DFT results

1. MgCu2SiTe2S2 (Pmn21, #31): r2SCAN meta-GGA mean electron effective mass 0.25 m_e
2. GaSn2Bi (I-42d), (110) surface, 6.8 Å film: mBEEF calculated band gap 0.0 eV